Calculations on the zinc-blende GeSi (110) surface (slab: large) with the study of adsorption in HSE06+D4 (starting from r2SCAN's structures) yield a CO adsorption energy (HSE06+D4) of -1.00 eV. With r2SCAN+U, we obtain for barite-type CrBaO$_{4}$ a ΔE$_{f}$ of -2.51 eV atom⁻¹. In experiments on it, the formation enthalpy is -1428 kJ/mol, or -2.4667 eV/atom (298 K). Calculations on SnAg$_{2}$Te$_{2}$S [Cmc2$_{1}$] with r2SCAN+rVV10 yield a magnetization M of 0.00 μ_B/atom. With HSE06 with spin-orbit coupling, we obtain for PbRbCsS$_{3}$ [P$\bar{1}$] a calculated electronic band gap of 2.45 eV.